Simulation summary

vertical gallium(II) sulfide/WSeTe heterostructure of monolayers; r2SCAN+rVV10 with HSE06 band edges (remark: this method failed a lab check: barrier for holes); hole barrier from the lower sheet into the upper: 2.15 eV
monoclinic molybdenum dioxide (100) deposited on rhombohedral lithium cobalt oxide (0001), lattice match 2; r2SCAN+rVV10; shortest distance across: 1.88 Å; interface dipole: 2.01 eV
P-4m2 AlGaAs2(112) [zincblende (110)] on Cmcm InBr(110); r2SCAN+rVV10; work of separation: 0.667 J/m²; shortest distance across: 2.40 Å; interface dipole: 0.236 eV
cubic titanium nitride (100) deposited on tetragonal thallium indium diselenide (211); r2SCAN+rVV10; shortest distance across: 2.32 Å; interface dipole: -1.03 eV
Mn5Ni8Sn3 in Pm-3m; r²SCAN; largest atomic moment: 3.96 μB; magnetisation: 1.26 T; size of the spin polarisation at Fermi level: 43 %; lead of parallel spins over the best other order: 40 meV per magnetic atom
palladium(001)/lithium gallate (010); r2SCAN+rVV10; spacing: 1.92 Å
1L-antimonene/PtTe interface; r2SCAN+rVV10; unrelaxed work of separation: 0.400 J/m²; spacing: 3.12 Å; work function of the contact: 4.76 eV; change of vacuum level on adding the sheet: -0.225 eV
dysprosium deposited on zinc selenide (001); r²SCAN; interface energy: -3.36 J/m²